DFT results

Compound  Symmetry  System  Method  Remark  Net magnetic moment [μB/atom]
FeB  Cmcm  (100) surface, 8.5 Å film  DFT-HSE06  -  1.15
Nb4VMn5 (110) surface  P4/mmm  slab thickness = 4.2 Å  WC  doubtful  0.57
MnFe2Pt  I4/mmm  (100) surface, 3.6 Å film  HSE12s  not the ground state  2.93
IrRhCoAl3  P4mm  (110) surface, 4.2 Å film  DFT-HSE06  -  0.25
MoFePtNi (100) surface  I-4m2  slab thickness = 3.6 Å  BEEF-vdW  -  0.67
Mn3Cu4Ge2  P-62m  -  DFT-HSE06  -  1.27
Ni  R-3m  (10-11) surface, 10.5 Å film  DFT-PBEsol  -  0.67
ZnVO3 (001) surface  P-1  slab thickness = 5.0 Å  DFT-PBEsol  -  0.20
UPtSn (10-10) surface  P-62m  slab thickness = 12.6 Å  BLYP+SOC  -  0.76
RuPd2O6  P-31m  -  HLE17  -  0.00
VSiO3  C2/c  (001) surface, 5.0 Å film  HSE03  not the ground state  0.40
Na2Cu2CrTe4 (010) surface  C2/m  slab thickness = 4.0 Å  DFT (LDA)  -  0.22
HfV2SnS8  Pm  two-dimensional structure, 2-layer slab  DFT-r2SCAN  -  0.17
DyWB4  Pbam  -  DFT-r2SCAN  -  0.83
Co8Fe4SiGe3  Pm-3m  -  DFT-PBEsol  -  1.32
NdP  Fm-3m  (001) surface, 5.8 Å film  PBEsol+D3  doubtful: the run may have ended in a false, metastable or unconverged electronic or spin state  1.63
Rb2LiCrBr6 (10-10) surface  P-3m1  slab thickness = 18.9 Å  HISS  -  0.30
MnPd2In (110) surface  Fm-3m  slab thickness = 4.5 Å  AM05  -  1.14
K2NiF4-type K2CoF4 (001) surface  I4/mmm  slab thickness = 6.5 Å  DFT-r2SCAN  -  0.43
Fe10CoPd  C2/m  -  TM  -  2.36
LaCrCl2F4  I4/mmm  -  DFT-r2SCAN  -  0.38
Mn3N2  -  (101) film, about 11 Å thick  DFT-HSE06  not the ground state  1.91
Fe3Co3Ni  I4mm  (110) surface, 5.2 Å film  DFT-r2SCAN  -  2.20
HMnCl3  P-1  two-dimensional structure, 1-layer slab  DFT-r2SCAN  not the ground state  1.00
LaCu2F6 (010) surface  C2/m  slab thickness = 4.1 Å  DFT-PBEsol  -  0.11
Co4NiCu (11-20) surface  P3m1  slab thickness = 6.1 Å  DFT-r2SCAN  -  1.38
Mn3Ga4 (0001) surface  R-3m  slab thickness = 13.0 Å  DFT-HSE06  -  1.59
double perovskite MgLa2IrO6 (010) surface  -  slab thickness = 11.2 Å  DFT-PBEsol  -  0.10
Ca2MnBiO6  C2/m  -  TASK  -  0.36
MnAl5 (10-10) surface  P-62m  slab thickness = 4.0 Å  DFT-PBEsol  -  0.33
MnAl4 (110) surface  I4/m  slab thickness = 4.4 Å  PBEsol+SOC  -  0.49
zircon-type PrCrO4 (110) surface  -  slab thickness = 5.1 Å  SOGGA  -  0.50